We ran PET-OMAD-S (machine-learned potential) on In3AlNSb3 [#38] (strained +4.5% in shear between [010] and [001]) and found that its lowest optical phonon at the zone centre (negative if imaginary) is 21.78 cm⁻¹.
When the Mo-Cr compound Mo3Cr [#71] is calculated with hybrid DFT (HSE06), the lowest optical phonon at the zone centre (negative if imaginary) is 155.7 cm⁻¹.
We ran B3LYP on CdIn2O4 (cadmium indium oxide) [#111] and found that its lowest optical phonon at the zone centre (negative if imaginary) is 81.86 cm⁻¹.
When AuGeAs [#156] is calculated with DFT-PBEsol, the lowest optical phonon at the zone centre (negative if imaginary) is 108.8 cm⁻¹.
When AlN [P42/mnm] (-1% biaxial strain in the (110) plane) is calculated with DFT (r2SCAN), the lowest optical phonon at the zone centre (negative if imaginary) is 121.2 cm⁻¹, the mean lattice thermal conductivity at 300 K is 259.8 W/(m K), the lattice thermal conductivity across the c axis at 300 K is 224.9 W/(m K), the lattice thermal conductivity along the c axis at 300 K is 329.6 W/(m K) and the mean lattice thermal conductivity at 300 K with a single isotope of each element is 260.1 W/(m K). Experiment gives unstrained AlN (P63mc) a thermal conductivity of 260 W/(m K) (ceramic, >99.8% purity) and a thermal conductivity of 170 W/(m K) (packaging material). Experiment gives unstrained AlN (wurtzite, P63mc) a thermal conductivity of 2.85 W/(cm K) (300 K, highest measured value).
We ran DFT (r2SCAN) on Sr2MgAs2 (strontium magnesium arsenide) [#36] and found that its lowest optical phonon at the zone centre (negative if imaginary) is 78.30 cm⁻¹, its mean lattice thermal conductivity at 300 K is 2.611 W/(m K) and its mean lattice thermal conductivity at 300 K with a single isotope of each element is 2.627 W/(m K).
We ran DFT (LDA) on AgCaCoH6 [F-43m] and found that its lowest optical phonon at the zone centre (negative if imaginary) is -111.1 cm⁻¹, its mean electronic relative permittivity is 6.527, its long-wavelength refractive index (mean over directions) is 2.555 and its birefringence (extraordinary less ordinary index) is 0.000.
When the Au-Zn compound AuZn5 [#189] (at a pressure of 10 GPa) is calculated with DFT (r2SCAN), the lowest optical phonon at the zone centre (negative if imaginary) is 103.8 cm⁻¹.